We ran DFT-r2SCAN on Ca4Nb4Sn3Ge [Amm2] and found that its mean distance from Sn to its 9 nearest neighbours is 3.058 Å. When InPd2SnBi [C2/m] is calculated with DFT-r2SCAN, the mean distance from Sn to its 9 nearest neighbours is 3.050 Å. When palladium nickel tin germanide (Pd$_4$Ni$_4$Sn$_3$Ge) [No. 8] is calculated with DFT-r2SCAN, the mean distance from Sn to its 9 nearest neighbours is 2.647 Å and the mean distance from Ge to its 9 nearest neighbours is 2.558 Å.